With r2SCAN, we obtain for the Cs-Na-Mg-Pb compound CsNaMgPb in Ama2, No. 40 (ε_[001] = -0.75%, uniaxial) (remark: doubtful: the average over energy may be far from the value at the Fermi level itself, and can even change the other way) an average DOS within approximately ±0.2 eV of the Fermi level of 0.281 states/eV per atom.